Simulation summary

Formula, Symmetry, Case, Theory, Incompressibility [GPa]
NaInSe2, R-3m, "biaxial ε∥ = +3.6%, (0001) plane", DFT-PBEsol, 33